{"compound": "monoclinic (P21/c) Hf0.5Zr0.5O2 with Sc on 6.25% of the cation sites and compensating vacancies on 1.56% of the O sites", "system": "clamped to the polar phase's (001) plane at -2% biaxial strain, in its own lowest orientation, one quasi-random Hf15Zr15Sc2O63 cell", "method": "r²SCAN+rVV10", "crystal density [g/cm³]": 7.937, "effective polar phonon frequency [cm⁻¹]": 367}
{"compound": "nickel monosilicide", "space_group": "Pnma", "system": "MnP-type phase, cell edges b < a < c, stretched along [101] with zero transverse and shear stresses", "method": "r²SCAN", "transverse strain along [010] at 1% tensile strain [%]": -1.0, "transverse strain along [010] at 2.5% tensile strain [%]": -2.4, "transverse strain along [010] at 3.1% tensile strain [%]": -2.9, "transverse strain along [010] at 3.8% tensile strain [%]": -3.7}
{"compound": "single gas-phase pair of neutral Cr and Pd atoms", "system": "lowest-energy electronic solution found, head-on encounter, energy as E_CM", "method": "scalar-relativistic r²SCAN", "remark": "not checked against measurements", "minimum internuclear distance at a collision energy of 1 eV [Å]": 1.766, "minimum internuclear distance at a collision energy of 3 eV [Å]": 1.668, "minimum internuclear distance at a collision energy of 10 eV [Å]": 1.492, "minimum internuclear distance at a collision energy of 30 eV [Å]": 1.276, "minimum internuclear distance at a collision energy of 100 eV [Å]": 1.028, "minimum internuclear distance at a collision energy of 300 eV [Å]": 0.808}
{"compound": "Nb on Hf's site in a stack of monoclinic HfO2(010) between TiN(001) electrodes", "system": "7-fold O-coordinated site in m-HfO2, 3.1 Å from the electrode's outermost plane at interface 1, 9.4×10¹³ cm⁻²", "method": "HSE06", "remark": "one site in one model; includes another atom's leaving its site", "electrons donated by the defect to the electrode (Bader)": -0.03, "Bader effective charge of the Nb atom (negative = electrons gained) [e]": 2.54}
{"compound": "rhombohedral yttrium oxyfluoride", "space_group": "R-3m", "system": "C_F defect", "method": "r²SCAN", "closest carbon–yttrium distance, charge state -3 [Å]": 2.21, "off-center distance of the C dopant, charge state -3 [Å]": 0.04}
{"compound": "gas-phase DI process e⁻ + GeH2(OH)2 → 2e⁻ + GeH2(OH)⁺ + OH", "method": "ωB97M-V//ωB97X-D3(BJ)", "remark": "not checked against measurements", "thermochemical threshold E_th(0 K) [eV]": 11.89}
{"compound": "melt-quenched amorphous InGaZnO4 (quench rate 3 K/ps)", "system": "Zn atom (with a share of the trapped electrons; neighbours O at 1.95, 1.96 and 2.10 Å; nearest metal In at 2.49 Å; 3.08 Å from the defect) at interstitial H (charge -1; as a hydroxyl; nearest metals Ga at 2.3 Å, Zn at 2.5 Å, Zn at 2.6 Å, In at 3.0 Å and Zn at 3.1 Å)", "method": "HSE06 on r²SCAN geometries", "remark": "such values missed their lab check; a learned potential made the glass; it may ionize in a larger cell; metals trap two of the electrons, and in HSE06 such forms are almost never as stable as charge +1", "⁶⁷Zn C_Q [MHz]": 22.6, "η_Q": 0.61}
{"compound": "N on O's site in amorphous Ga-Zn oxide (Ga:Zn = 1:5)", "system": "at an O site originally bonded to Zn at 1.89 Å, Zn at 1.94 Å, Zn at 1.96 Å, Zn at 2.19 Å, Fermi level at the conduction band minimum, against ½N2 and ½O2", "method": "DD-PBE0", "remark": "a learned potential made the glass; not checked against measurements, and a related check on crystals missed; one site in one model", "defect formation energy, q = +1 [eV]": 5.81, "defect formation energy, q = -1 [eV]": 3.13}
{"compound": "O2* -> 2 O* on Si-terminated Mo3Si(110)", "method": "optB88-vdW//rev-vdW-DF2", "remark": "not checked against measurements", "ΔE_rxn (species adsorbed separately) [eV]": -3.71}
{"compound": "rhodium", "space_group": "Fm-3m", "system": "freestanding (100) thin film (t = 1.14 nm), slab of 6 atomic layers, ordered H adlayer (6.9 atoms/nm²) on the top surface", "method": "r²SCAN", "remark": "this method missed its lab check on elements' work functions", "(Φ_top + Φ_bottom)/2 [eV]": 5.25}
{"compound": "clean Si(001)-(2×1) surface", "system": "band of the Si-Si stretch of SiH2 bonded to two Si (mixed with the motion of the slab's own bonds; Si-Si stretch of SiH2 bonded to Si; one mode per cell) at the reacting site after the step Si2H6(g) → Si2H5* + H* (at the two atoms of one dimer (bare Si and bare Si)), 2.4 nm² supercell", "method": "rev-vdW-DF2", "remark": "the product may have lower forms", "harmonic wavenumber [cm⁻¹]": 445}
{"compound": "alpha-quartz silica", "system": "nearest-neighbor V_Si–F_O pair, ground-state structure at each charge state q", "method": "DD-r²SCAN", "remark": "the supercell may bias an open shell's anisotropy; not checked against measurements", "lowest principal elastic dipole moment at charge 0 (positive sign: defect expands the lattice) [eV]": -15.8, "median of the three elastic dipole tensor eigenvalues for the defect with charge 0 (positive when the crystal tends to expand) [eV]": 5.4, "highest principal component of the elastic dipole tensor, P_max (charge state 0, positive for expansion of the host) [eV]": 8.3}